Computed values

When a statistically disordered mixed crystal of Cu₂ZnSn₀.₁₂₅Ge₀.₈₇₅S₄ [Pmn2₁] is calculated with r²SCAN, the mean Sn–S NN distance is 2.41 Å and the mean Ge–S NN distance is 2.25 Å. We ran r²SCAN with HSE06 band edges on a Li_Mg center in BaSrMgSi₂O₇ [P2₁] (in the growth that favours it most) (remark: further charges may be stable) and found that its energy of formation for net charge 0 with the electron chemical potential at the VBM is 1.56 eV and its energy of formation for net charge -1 with the electron chemical potential at the VBM is 3.45 eV.